DFT results

CdAgPO$_{4}$ in Cmcm by RPBE (remark: doubtful: it includes the strain energy of another functional's geometry) => enthalpy of formation -1.29 eV atom⁻¹
ordered InP$_{0.5}$As$_{0.5}$ in P3m1 by PBE+D3(BJ) (remark: without LO-TO splitting) => highest optical phonon frequency at Γ 304 1/cm
LiNi$_{2}$InF$_{8}$ in I422 by PBE+U => maximum site-projected spin moment 1.878 μ_B
ThFe4Al8 in I4/mmm, +1.5% uniaxial strain along [110], other dimensions held by DFT-PBEsol => average nearest-neighbour interatomic distance 2.592 Å, shortest center-to-vertex distance in the Fe coordination polyhedron 2.494 Å, longest Fe bond length in the first coordination shell 2.674 Å
GeSi3 in P3m1, +1.6% uniaxial strain along [0001], other dimensions held by DFT-PBEsol => calculated minimum vertical band gap 0.691 eV
nickel phosphorus trisulfide, ultrathin sheet by optB88-vdW (remark: doubtful) => E$_{vac}$ − E$_{F}$ 5.13 eV
VHfTaC3 in P-3m1 by DFT-PBE => volume per atom 11.0 Å3/atom
FeCo$_{9}$ in Amm2, uniaxial strain ∥ [010]: -3% by DFT (LDA) => magnetization M 1.63 μB/atom
ScAlO3 in R3c by GW (G₀W₀@PBE) => calculated minimum vertical band gap 7.524 eV
CuSbN$_{2}$ in I$\bar{4}$2d by DFT (LDA) (remark: doubtful) => cell parameter along the c axis 9.485 Å, mean Sb-site bond distance (CN = 4) 2.039 Å
GaBP2 in P3m1 by vdW-DF-C09 (remark: without LO-TO splitting) => highest optical phonon frequency at Γ 708 1/cm
MnNi$_{2}$Au in Pmm2 by DFT-PBE => volume per atom 13.4 Å3/atom
La2CuTiSe6 in Fm-3m by DFT-PBEsol => mean density of states in a window of roughly ±0.2 eV centred on E$_{F}$ 0.334 states/eV per atom
Mg2TiSiO6 in R3, +0.8% biaxial strain in the (10-10) plane by DFT-PBE => m$_{e}$* 2.10 m_0
Sr4As2O in I4/mmm by SevenNet-0 (machine-learned potential) => bulk modulus K 42 GPa
MoSeTe in R3m by PBE+D3(BJ) => lattice constant a 3.391 Å, cell parameter along the c axis 19.69 Å, density 7.688 g cm⁻³, average nearest-neighbour interatomic distance 2.594 Å